1. La3GaN in Cmcm, #63: r2SCAN+rVV10 number of electrons in occupied 5d states per La atom 1.9, centroid of the occupied La 5d PDOS (E_F = 0) -1.67 eV, number of electrons in occupied 4f states per La atom 0.1, centroid of the occupied La 4f PDOS (E_F = 0) -1.71 eV, number of electrons in occupied 4s states per Ga atom 1.2, centroid of the occupied Ga 4s PDOS (E_F = 0) -5.75 eV
2. Ni6RhPt in P4/mmm, #123: DFT-r2SCAN number of electrons in occupied 3d states per Ni atom 8.7, centroid of the occupied Ni 3d PDOS (E_F = 0) -2.32 eV, number of electrons in occupied 4d states per Rh atom 8.4, centroid of the occupied Rh 4d PDOS (E_F = 0) -3.06 eV, number of electrons in occupied 5d states per Pt atom 9.1, centroid of the occupied Pt 5d PDOS (E_F = 0) -3.93 eV
3. Co3Pd2Ga8 in Cmmm, #65: DFT-r2SCAN number of electrons in occupied 3d states per Co atom 8.0, centroid of the occupied Co 3d PDOS (E_F = 0) -1.64 eV, number of electrons in occupied 4d states per Pd atom 9.2, centroid of the occupied Pd 4d PDOS (E_F = 0) -4.01 eV, number of electrons in occupied 4s states per Ga atom 1.1, centroid of the occupied Ga 4s PDOS (E_F = 0) -7.04 eV
4. Co4PtIn5 in P4/mmm, #123: DFT-r2SCAN number of electrons in occupied 3d states per Co atom 8.0, centroid of the occupied Co 3d PDOS (E_F = 0) -1.88 eV, number of electrons in occupied 5d states per Pt atom 9.1, centroid of the occupied Pt 5d PDOS (E_F = 0) -3.60 eV, number of electrons in occupied 5s states per In atom 1.0, centroid of the occupied In 5s PDOS (E_F = 0) -6.83 eV
5. TlScI4 in C2/m: r2SCAN+rVV10 number of electrons in occupied 6s states per Tl atom 2.0, occupied Tl 6s band centre relative to the VBM -4.33 eV, number of electrons in occupied 6p states per Tl atom 1.0, number of electrons in occupied 3d states per Sc atom 1.6, number of electrons in occupied 5p states per I atom 5.3, occupied I 5p band centre relative to the VBM -2.15 eV
6. Mg3Ir2In3 in P-62m, #189: DFT-r2SCAN number of electrons in occupied 5d states per Ir atom 8.5, centroid of the occupied Ir 5d PDOS (E_F = 0) -2.27 eV, number of electrons in occupied 5s states per In atom 1.3, centroid of the occupied In 5s PDOS (E_F = 0) -5.69 eV, number of electrons in occupied 5p states per In atom 2.4, centroid of the occupied In 5p PDOS (E_F = 0) -3.48 eV
7. Rb4CdNp3O12 in Im-3m, #229: r2SCAN+U number of electrons in occupied 5f states per Np atom 3.6, occupied Np 5f band centre relative to the VBM -1.41 eV, number of electrons in occupied 2p states per O atom 4.7, occupied O 2p band centre relative to the VBM -1.98 eV
8. LiCe2HfS5 in Cmc21: DFT-r2SCAN number of electrons in occupied 5d states per Ce atom 1.7, number of electrons in occupied 4f states per Ce atom 1.3, centroid of the occupied Ce 4f PDOS (E_F = 0) -0.87 eV, number of electrons in occupied 5d states per Hf atom 2.7, number of electrons in occupied 3p states per S atom 4.7, centroid of the occupied S 3p PDOS (E_F = 0) -4.33 eV
9. UCo3 in R-3m, #166: DFT-r2SCAN number of electrons in occupied 6d states per U atom 3.3, centroid of the occupied U 6d PDOS (E_F = 0) -3.20 eV, number of electrons in occupied 5f states per U atom 2.9, centroid of the occupied U 5f PDOS (E_F = 0) -1.20 eV, number of electrons in occupied 3d states per Co atom 7.7, centroid of the occupied Co 3d PDOS (E_F = 0) -2.53 eV
10. FrSeO2Cl in P21/m: r2SCAN+rVV10 number of electrons in occupied 4p states per Se atom 2.3, occupied Se 4p band centre relative to the VBM -4.51 eV, number of electrons in occupied 3p states per Cl atom 5.5, occupied Cl 3p band centre relative to the VBM -1.51 eV, number of electrons in occupied 2p states per O atom 4.8, occupied O 2p band centre relative to the VBM -2.31 eV
11. Ba2AuTeSe5 in Cmc21, #36: r2SCAN+rVV10 number of electrons in occupied 5p states per Te atom 3.2, number of electrons in occupied 4p states per Se atom 4.8, centroid of the occupied Se 4p PDOS (E_F = 0) -2.37 eV
12. Ti2PdPtCu2Al2 in P-4m2, #115: DFT-r2SCAN number of electrons in occupied 3d states per Cu atom 9.7, centroid of the occupied Cu 3d PDOS (E_F = 0) -3.38 eV, number of electrons in occupied 3p states per Al atom 2.7, centroid of the occupied Al 3p PDOS (E_F = 0) -3.51 eV
13. KGaP2O7 in P21/c, #14: DFT-r2SCAN number of electrons in occupied 3p states per K atom 6.0, occupied K 3p band centre relative to the VBM -10.98 eV, number of electrons in occupied 4s states per Ga atom 0.5, occupied Ga 4s band centre relative to the VBM -7.62 eV, number of electrons in occupied 4p states per Ga atom 0.8, occupied Ga 4p band centre relative to the VBM -5.40 eV
14. CaLaCuZn in F-43m, #216: DFT-r2SCAN number of electrons in occupied 3d states per Zn atom 10, centroid of the occupied Zn 3d PDOS (E_F = 0) -7.24 eV
15. AgPb5Br12 in C2/m, #12: r2SCAN+rVV10 number of electrons in occupied 4d states per Ag atom 9.6, occupied Ag 4d band centre relative to the VBM -3.16 eV, number of electrons in occupied 6s states per Pb atom 2.0, occupied Pb 6s band centre relative to the VBM -6.45 eV, number of electrons in occupied 6p states per Pb atom 1.4, number of electrons in occupied 4p states per Br atom 5.4
16. Ca2MgSn in Fm-3m: DFT-r2SCAN number of electrons in occupied 5s states per Sn atom 1.7, centroid of the occupied Sn 5s PDOS (E_F = 0) -7.63 eV, number of electrons in occupied 5p states per Sn atom 4.2, centroid of the occupied Sn 5p PDOS (E_F = 0) -2.29 eV
17. LaRhGeO in P4/nmm, #129: DFT-r2SCAN number of electrons in occupied 4s states per Ge atom 1.5, centroid of the occupied Ge 4s PDOS (E_F = 0) -8.66 eV, number of electrons in occupied 4p states per Ge atom 2.7, centroid of the occupied Ge 4p PDOS (E_F = 0) -2.86 eV, number of electrons in occupied 2p states per O atom 4.7, centroid of the occupied O 2p PDOS (E_F = 0) -3.98 eV
18. C8H6N2 in P212121: r2SCAN+rVV10 number of electrons in occupied 2p states per C atom 2.8, occupied C 2p band centre relative to the VBM -4.92 eV, number of electrons in occupied 1s states per H atom 0.7, occupied H 1s band centre relative to the VBM -5.77 eV, number of electrons in occupied 2p states per N atom 3.5, occupied N 2p band centre relative to the VBM -3.65 eV
19. Y4OsBr4 in C2/c, #15: r2SCAN+rVV10 number of electrons in occupied 4d states per Y atom 1.9, occupied Y 4d band centre relative to the VBM -2.46 eV, number of electrons in occupied 5d states per Os atom 6.9, occupied Os 5d band centre relative to the VBM -2.25 eV, number of electrons in occupied 4p states per Br atom 5.4, occupied Br 4p band centre relative to the VBM -5.59 eV
20. Sr2CaRuO6 in P21/c, #14: DFT-r2SCAN number of electrons in occupied 4d states per Ru atom 5.4, centroid of the occupied Ru 4d PDOS (E_F = 0) -4.89 eV, number of electrons in occupied 2p states per O atom 5.1, centroid of the occupied O 2p PDOS (E_F = 0) -2.49 eV
21. LiTaSeS in P63mc, #186: DFT-r2SCAN number of electrons in occupied 5d states per Ta atom 4.1, occupied Ta 5d band centre relative to the VBM -3.59 eV, number of electrons in occupied 4p states per Se atom 4.6, occupied Se 4p band centre relative to the VBM -4.56 eV, number of electrons in occupied 3p states per S atom 4.7, occupied S 3p band centre relative to the VBM -5.02 eV
22. LiTbSe2 in R-3m, #166: DFT-r2SCAN number of electrons in occupied 5d states per Tb atom 1.8, number of electrons in occupied 4p states per Se atom 4.9, occupied Se 4p band centre relative to the VBM -1.87 eV
23. Na2TmWO4(PO4) in Ibca, #73: DFT-r2SCAN number of electrons in occupied 5d states per Tm atom 1.2, occupied Tm 5d band centre relative to the VBM -3.00 eV, number of electrons in occupied 5d states per W atom 3.2, occupied W 5d band centre relative to the VBM -3.20 eV, number of electrons in occupied 3p states per P atom 1.0, occupied P 3p band centre relative to the VBM -4.67 eV
24. MnCu14Au in Amm2, #38: DFT-r2SCAN number of electrons in occupied 3d states per Mn atom 5.6, centroid of the occupied Mn 3d PDOS (E_F = 0) -3.46 eV, number of electrons in occupied 3d states per Cu atom 9.8, centroid of the occupied Cu 3d PDOS (E_F = 0) -2.99 eV, number of electrons in occupied 5d states per Au atom 9.7, centroid of the occupied Au 5d PDOS (E_F = 0) -5.71 eV